Within ωB97X-D3(BJ), the oxidative addition reaction PtCl2(CO) + NH3 → PtH(NH2)Cl2(CO) in the gas phase is found to have a N–H distance in the product (broken bond) of 2.82 Å, a N–H Mayer bond order in the product (broken bond) of 0.09, a distance between the newly bonded Pt and N atoms in the product of 1.90 Å, a product Mayer bond order for the newly created Pt–N bond of 0.99, a distance between the newly bonded Pt and H atoms in the product of 1.52 Å and a product Mayer bond order for the newly created Pt–H bond of 0.89.
the gas-phase oxidative addition Rh(EtCp)(CO) + NH3 → RhH(EtCp)(NH2)(CO) was studied in ωB97X-D3(BJ), where its N–H distance in the product (broken bond) equals 2.43 Å, its N–H Mayer bond order in the product (broken bond) equals 0.03, its distance between the newly bonded Rh and N atoms in the product equals 2.04 Å, its product Mayer bond order for the newly created Rh–N bond equals 0.87, its distance between the newly bonded Rh and H atoms in the product equals 1.54 Å and its product Mayer bond order for the newly created Rh–H bond equals 0.85.
Within ωB97X-D3(BJ), the reactant complex of the gas-phase oxidative addition Rh(MeCp) + NH3 → RhH(MeCp)(NH2) (triplet) is found to have a N–H distance (bond broken in the reaction) of 1.01 Å, a MBO(N–H) for the bond broken during the reaction of 0.98, a r(Rh–N) for the bond made in the reaction of 2.19 Å, a Mayer bond order for the rhodium–nitrogen bond established in the course of the reaction of 0.34, a r(Rh–H) for the bond made in the reaction of 2.70 Å and a Mayer bond order for the rhodium–hydrogen bond established in the course of the reaction of 0.00.
Within ωB97X-D3(BJ), the reactant complex of the gas-phase oxidative addition CuCp + NH3 → CuH(NH2)Cp (singlet state) is found to have a N–H distance (bond broken in the reaction) of 1.02 Å, a MBO(N–H) for the bond broken during the reaction of 0.97, a r(Cu–N) for the bond made in the reaction of 1.98 Å, a Mayer bond order for the copper–nitrogen bond established in the course of the reaction of 0.49, a r(Cu–H) for the bond made in the reaction of 2.53 Å and a Mayer bond order for the copper–hydrogen bond established in the course of the reaction of 0.00.
Within ωB97X-D3(BJ), the gas-phase oxidative addition Rh(C2H4)2(acac) + NH3 → RhH(C2H4)2(acac)(NH2) (acac: acetylacetonate) is found to have a N–H distance in the product (broken bond) of 2.50 Å, a N–H Mayer bond order in the product (broken bond) of 0.00, a distance between the newly bonded Rh and N atoms in the product of 2.00 Å, a product Mayer bond order for the newly created Rh–N bond of 0.99, a distance between the newly bonded Rh and H atoms in the product of 1.55 Å and a product Mayer bond order for the newly created Rh–H bond of 0.73.
the entrance-channel complex of the gas-phase IrCl(CO)2 + NH3 → IrH(NH2)Cl(CO)2 oxidative addition (singlet state) was studied in ωB97X-D3(BJ), where its N–H distance (bond broken in the reaction) equals 1.02 Å, its MBO(N–H) for the bond broken during the reaction equals 0.95, its r(Ir–N) for the bond made in the reaction equals 2.14 Å, its Mayer bond order for the iridium–nitrogen bond established in the course of the reaction equals 0.48, its r(Ir–H) for the bond made in the reaction equals 2.59 Å and its Mayer bond order for the iridium–hydrogen bond established in the course of the reaction equals 0.00.